According to r2SCAN, Si→Al substitution (Si in place of Al) at the Σ3 (111)[11̄0] symmetric tilt GB in CsCl-structure IrAl (substituting on the most open Al site, one solute atom per 0.62 nm²) (remark: not checked against measurements) has a segregation energy from a substitutional site in bulk IrAl (negative if bound) of -0.29 eV. At the r2SCAN level, Cl substituting for Ir at the metastable form of the coincidence interface of IrAl(110) with O-terminated α-quartz SiO2(0001) (substituting for Ir 0.3 Å from the interface plane, one solute atom per 1.27 nm², matched at 10:6 surface cells, rotated by 0°, SiO2 strained by 1.4% and -0.6%) (remark: not checked against measurements; an idealized interface, with no sites tried inside the SiO2; the partner has distorted; the clean interface may be only metastable; the host has moments that may be an artifact; the solute relaxes over 1 Å off that site) shows a segregation energy from a substitutional site in bulk IrAl (negative if bound) of -5.12 eV.